Computed values

crystal	symmetry	method	cell volume per atom [Å^3/atom]
Rh2PbAs	Pmc2_1, No. 26	DFT-PBEsol	18